Calculated properties

In$_2$S$_2$Te (space group I4$_1$md) was studied in r²SCAN, where its CBM effective mass equals 0.25 mₑ.
Pb$_3$Mg$_2$S$_3$Se$_2$ (space group R3m) was studied in LDA (remark: doubtful: the gap is so narrow that the bands may be inverted), where its CBM effective mass equals 0.26 mₑ.